DFT results

Task: estimate the r²SCAN result for Na5Pb in C2/m, No. 12.
Answer: formation energy -0.13 eV/atom

Q: What does r²SCAN give for AgSe2 in Pnnm, No. 58?
A: The formation energy is -0.09 eV/atom.

Task: estimate the r²SCAN result for wurtzite-stannite Cu2ZnSiSe4.
Answer: formation energy -0.49 eV/atom

Task: estimate the r2SCAN+rVV10 result for In4Sb3P in Pmm2.
Answer: formation energy -0.21 eV/atom